| formula | space group | method | volume [Å³ per atom] |
|---|---|---|---|
| LaPdZn3 | P6_3/mmc | r2SCAN | 19 |